Computed values

L12 Pt3Zn in Pm-3m, cubic was studied in CHGNet 0.3.0 (machine-learned potential), where its bulk elastic modulus equals 209 GPa.
rhombohedral Ag1 Co2 Cu2 in R-3m, rhombohedral was studied in MACE-MPA-0 (machine-learned potential) (remark: without LO-TO splitting), where its highest phonon wavenumber at q = 0 (without LO–TO splitting) equals 228 cm⁻¹.